With HSE, we obtain for the (110) surface of CdSn4Te5 in I4/mmm (9.4 Å film) a calculated band gap E_g of 0.20 eV.
With r²SCAN, we obtain for a (100) slab of SrCaMgAsSb in Cmc2_1, no. 36 (6.7-Å-thick slab) a specific surface energy of 0.90 J m⁻².
Calculations on KHBr2 in P6_3/mmc, no. 194 with HSE yield a ΔE_f of -1.12 eV per atom.
Calculations on the (110) surface of Nb2W6Mo3 in C2/m (13.2 Å film) with HSE yield a calculated band gap E_g of 0.00 eV.
With r2SCAN+rVV10, we obtain for mercury at the copper position (HgCu) in CuInTe2 in I-42d, no. 122 (sublattice concentration 1/10) (remark: doubtful) a substitutional energy of 0.81 eV.
Calculations on the (10-10) surface of Fe6Ge2P in P-62m (21.8 Å film) with GGA-PBEsol yield a total magnetic moment per atom of 1.29 μ_B/atom.
With HSE, we obtain for Pd2Ni6N in Fm-3m, no. 225 (remark: doubtful: it includes the strain energy of another functional's geometry) a ΔE_f of 0.13 eV per atom.
With HSE, we obtain for CrW5Pt2 in P-4m2, no. 115 a total magnetic moment per atom of 0.39 μ_B/atom.